First-principles data

PET-OMat-S+D3(BJ) (machine-learned potential) gives a sheet of InGaS2 (R3m) (1 layer) a cleavage energy of 0.30 J/m².

PBE+D3(BJ) gives a Si_Ga center (site 3 of 3) in monoclinic InGa3Se4 (indium gallium selenide) (Cm) (with 16.7% silicon) a lattice constant a of 16.07 Å, a lattice constant b of 3.843 Å, a lattice constant c of 6.660 Å, a mean distance from the doped site to its 4 nearest neighbours of 2.450 Å and a change in volume per atom of -0.982 %.

vdW-DF-C09 gives Pd3Pt3Ga2 (Fmmm) (remark: doubtful: it includes the strain energy of another functional's geometry) a formation energy of -0.43 eV per atom.

PBEsol predicts that NbW3 (Cmmm) has a density of states within about 0.2 eV of the Fermi level of 0.393 states/eV per atom, a mean Fermi velocity of 7.464 10⁵ m/s, a shear modulus (Hill average) of 131.1 GPa, a Young's modulus (Hill average) of 341.0 GPa, a Poisson's ratio (Hill average) of 0.301 and a longitudinal speed of sound in a polycrystal of 5.253 km/s.